Simulation summary

formula & space group & method & Debye temperature from elastic constants [K] \\
\hline
CeCl6CsLi2 & #148 & GGA-PBEsol & 169.1 \\
Cu2Ti & #191 & GGA-PBEsol & 415.8 \\